[HSE06] rhombohedral SrMgAuAg(11-20) surface [R3m, No. 160], 7.0 Å thick film: vacuum work function = 3.41 eV
[PBEsol] Si-III(1 1 0) surface, hydrogen-terminated film, 9.3 Å thick: EA = 4.08 eV
[r2SCAN] tetragonal Hf4IrAu(1 1 0) surface [P4/mmm, No. 123], 4.6 Å thick film: surface energy = 1.91 J/m^2
[r²SCAN+D3(BJ)] Ca2PbBr6 [C2/m], sheet, 1 layer: calculated minimum direct band gap = 4.195 eV
[TPSS] rhombohedral Pb3Sn2S2Se3 [R3m, No. 160], bromine dopant on a sulfur site (next to 6 Pb), 25% Br substitution: calculated HOMO-LUMO energy gap ΔEHL = 0.000 eV
[HSEsol] NbNi3 [P63/mmc]: C33 = 420.6 GPa, C44 = 77.29 GPa, highest Γ-point phonon frequency of the simulation cell = 286.4 1/cm, Poisson's ratio (Hill) = 0.310, vL (polycrystal) = 6.409 km/s, vt (polycrystal) = 3.365 km/s
[PBEsol] monoclinic LaYO3 [C2/m, No. 12]: bulk modulus B = 132 GPa
[PBEsol] rhombohedral V2CrGaO6 [R3, No. 146]: electronic DOS in a window of about ±0.4 eV centered on the Fermi energy = 0.452 states/eV per atom, electron spin polarization in an energy window around EF = 98.67 %, largest on-site spin moment = 2.126 Bohr magnetons